According to r2SCAN meta-GGA, PaFeSb (F-43m, no. 216) has a ΔHf of -0.32 eV per atom.

At the r2SCAN+rVV10 with independent particles and HSE06's gap, at long wavelengths level, Li4Br3Cl (Pm-3m, no. 221) (gap: HSE06, wavelength: 193, thickness: 500) shows an independent-particle refractive index in the long-wavelength limit of 1.80 and a zero-frequency birefringence at the independent-particle level of 0.000.

At the r2SCAN+rVV10 level, TlAgSe (P4/nmm, no. 129) shows a low-frequency dielectric constant of 32.3.

According to a thermal average over PBEsol's bands (fitted to HSE06's, with spin-orbit coupling), Pb2SeBr2 (P-3m1, no. 164) (carriers: electrons) has an n-type conductivity effective mass from HSE06 bands of 0.301 m₀.

At the r2SCAN meta-GGA level, Bi2InO4Br (P4/mmm, no. 123) shows a ΔHf of -1.45 eV per atom.

According to r2SCAN meta-GGA, NaCaHF2 (R-3m, no. 166) has a ρ_calc of 2.33 g/cm^3, a decomposition energy ΔEd (compound minus competing phases) of 41 meV per atom and a cohesion energy of 4.07 eV per atom.

At the r2SCAN meta-GGA level, Au2InAl2 (I4/mmm) shows a net spin moment of 0.00 Bohr magnetons per atom.

At the HSE06 hybrid DFT level, Ag4P2S7 (C2/c, no. 15) shows a computed Eg^dir of 3.01 eV, a ρ_calc of 4.14 g/cm^3 and a decomposition energy ΔEd (compound minus competing phases) of 5 meV per atom. Experiment gives Ag4P2S7 (C2/c) a density of 4.36 g/cm³ (monoclinic, X-ray density, X-ray diffraction).

At the r2SCAN meta-GGA level, Be3B3C3N (P63/mmc) shows a ρ_calc of 2.29 g/cm^3, a decomposition energy ΔEd (compound minus competing phases) of 329 meV per atom and a cohesion energy of 5.87 eV per atom.

According to r2SCAN with independent particles and r2SCAN's gap, SrSb (P6_3/mmc, no. 194) (gap: own, wavelength: 589, thickness: 500) has an IPA optical dielectric constant of 11.13.

According to phonons alone in PBEsol, at 300 K, shandite-type Ni3In2Se2 has an electronic mean free path ℓ at T = 300 K of 5.4 nm.

At the r2SCAN+rVV10 level, CsLiHfZrS5 (Cm) (remark: without LO-TO splitting) shows an ω_max(Γ) of 410 cm⁻¹.